First-principles data

| compound | space group | system | functional | remark | result |
|---|---|---|---|---|---|
| hexagonal Nb₂FeGa₃ | P6₃/mmc, No. 194 | (101̄0) slab, slab thickness = 4.4 Å | HISS | - | density of states within about 0.2 eV of the Fermi level 0.356 states/eV per atom; spin polarisation near the Fermi level 38.96 %; largest spin moment on one atom 2.760 μB |
| Y2ZnAl | Fm-3m | - | vdW-DF-C09 | - | density of states within about 0.2 eV of the Fermi level 0.632 states/eV per atom; mean Fermi velocity 3.650 10⁵ m/s |
| PdIn | P213 | - | HSE | doubtful | density of states within about 0.2 eV of the Fermi level 0.239 states/eV per atom |
| tetragonal TiTa | P4/nmm, No. 129 | - | OFR2 | - | density of states within about 0.2 eV of the Fermi level 1.816 states/eV per atom; mean Fermi velocity 3.270 10⁵ m/s |
| orthorhombic ZrPtGa₂ | Pnma, No. 62 | (001) slab, slab thickness = 4.9 Å | r²SCAN | - | density of states within about 0.2 eV of the Fermi level 0.523 states/eV per atom |
| MoCo3Al2 | P4/mmm | (110) surface, 9.7 Å film | HSE | - | density of states within about 0.2 eV of the Fermi level 0.409 states/eV per atom |
| cubic MgPtAgGa | F4̄3m, No. 216 | (110) slab, slab thickness = 4.5 Å | HSE | doubtful | density of states within about 0.2 eV of the Fermi level 0.410 states/eV per atom |
| tetragonal Ni₃Si | I4/mmm, No. 139 | (100) slab, slab thickness = 3.5 Å | HSE03 | - | density of states within about 0.2 eV of the Fermi level 0.531 states/eV per atom |
| tetragonal WVO₄ | I4₁md, No. 109 | (110) slab, slab thickness = 9.4 Å | GGA-PBEsol | - | density of states within about 0.2 eV of the Fermi level 0.374 states/eV per atom |
| orthorhombic BaPtNiAl₅ | Imm2, No. 44 | (010) slab, slab thickness = 14.4 Å | GGA-PBEsol | - | density of states within about 0.2 eV of the Fermi level 0.439 states/eV per atom |
| tetragonal Pt₂Ag₃ | I4/mmm, No. 139 | (101) slab, slab thickness = 5.5 Å | HSE12 | doubtful | density of states within about 0.2 eV of the Fermi level 0.295 states/eV per atom |
| Hf5C4N | C2/m | (100) surface, 14.1 Å film | HSE | - | density of states within about 0.2 eV of the Fermi level 0.218 states/eV per atom |
| Y4ZnAl3 | P4/mmm | (110) surface, 12.4 Å film | DFT-LDA | - | density of states within about 0.2 eV of the Fermi level 0.684 states/eV per atom |
| brannerite-type UTi₂O₆ | - | (110) slab, slab thickness = 13.7 Å | optPBE-vdW | doubtful | density of states within about 0.2 eV of the Fermi level 0.569 states/eV per atom; spin polarisation near the Fermi level 92.21 % |
| PdAuSn | I4mm | (110) surface, 7.5 Å film | DFT-LDA | - | density of states within about 0.2 eV of the Fermi level 0.444 states/eV per atom |
| Co3Ni2Al5 | - | (101) film, about 11 Å thick ({510} on the underlying cubic axes), with Si for the outermost Al | GGA-PBEsol | - | density of states within about 0.2 eV of the Fermi level 0.578 states/eV per atom; spin polarisation near the Fermi level -6.79 %; largest spin moment on one atom 1.239 μB |
| RuO2 | C2/m | (001) surface, 10.8 Å film | DFT-LDA | - | density of states within about 0.2 eV of the Fermi level 0.639 states/eV per atom |
| rhombohedral AuSn₂Bi | R3̄m, No. 166 | - | GGA-PBEsol | - | density of states within about 0.2 eV of the Fermi level 0.503 states/eV per atom; mean Fermi velocity 9.564 10⁵ m/s |
| Ru₂Si | - | (010) thin film, ~8 Å thick, outermost Ru replaced by Co | HSE | - | density of states within about 0.2 eV of the Fermi level 0.282 states/eV per atom; spin polarisation near the Fermi level 12.30 %; largest spin moment on one atom 1.877 μB |
| tetragonal ZrPdAg | I4mm, No. 107 | (100) slab, slab thickness = 8.7 Å | r²SCAN | - | density of states within about 0.2 eV of the Fermi level 0.861 states/eV per atom |
| trigonal LaAl₂Ge₂ | P3̄m1, No. 164 | (112̄0) slab, slab thickness = 6.4 Å | DFT-LDA | - | density of states within about 0.2 eV of the Fermi level 0.340 states/eV per atom |
| tetragonal BaLaAu₄ | I4̄m2, No. 119 | (100) slab, slab thickness = 4.2 Å | r²SCAN | - | density of states within about 0.2 eV of the Fermi level 0.594 states/eV per atom |
| C40 NbSi2 | P6422 | (11-20) surface, 8.7 Å film | GGA-PBEsol | - | density of states within about 0.2 eV of the Fermi level 0.349 states/eV per atom |
| TiPo | P63/mmc | - | rev-vdW-DF2 | - | density of states within about 0.2 eV of the Fermi level 0.860 states/eV per atom; mean Fermi velocity 1.924 10⁵ m/s |
| tetragonal TaMo₆ | I4/mmm, No. 139 | - | r²SCAN | - | density of states within about 0.2 eV of the Fermi level 0.445 states/eV per atom |
| orthorhombic PtPdSi₂ | Pmc2₁, No. 26 | (010) slab, slab thickness = 18.0 Å | DFT-LDA | - | density of states within about 0.2 eV of the Fermi level 0.417 states/eV per atom |
| Mg3ZnAl3Ge2 | P-62m | (10-10) surface, 5.8 Å film | HSE | - | density of states within about 0.2 eV of the Fermi level 0.467 states/eV per atom |
| monoclinic RuBiO₄ | P2₁/c, No. 14 | (001) slab, slab thickness = 3.7 Å | DFT-LDA | doubtful | density of states within about 0.2 eV of the Fermi level 0.341 states/eV per atom |
| cubic Nb₂MoCo | Fm3̄m, No. 225 | (110) slab, slab thickness = 6.6 Å | HISS | - | density of states within about 0.2 eV of the Fermi level 0.435 states/eV per atom; spin polarisation near the Fermi level 0.07 %; largest spin moment on one atom 1.957 μB |
| FeRh4Si2 | R-3m | - | GGA-PBEsol | - | density of states within about 0.2 eV of the Fermi level 0.358 states/eV per atom; spin polarisation near the Fermi level -0.31 %; largest spin moment on one atom 3.077 μB |
| monoclinic Au₆Sn₂Bi | C2/c, No. 15 | (001) slab, slab thickness = 7.0 Å | vdW-DF2 | - | density of states within about 0.2 eV of the Fermi level 0.375 states/eV per atom |
| TaIr₂Ga | - | (100) thin film, ~8 Å slab cut parallel to {110} of the tetragonal parent structure, with Cd occupying the outermost Ga sites | GGA-PBEsol | doubtful | density of states within about 0.2 eV of the Fermi level 0.758 states/eV per atom |